DFT results

a-SiO2 (4.1 OH/nm²), band of the Si-O stretch of OH bonded to Si (the lower in wavenumber of 2 such; one mode per cell) at the reacting site before the step O-SiHCl2* + H2O → O-SiHCl(OH)* + HCl (earlier: SiHCl3 binds at O-H and loses Cl as HCl), 1.5 nm² surface cell
functional: r2SCAN+rVV10
remark: not checked against measurements; one small patch, and a learned potential made the glass
absolute IR intensity A per cell (E-field perpendicular to the surface): 20 km/mol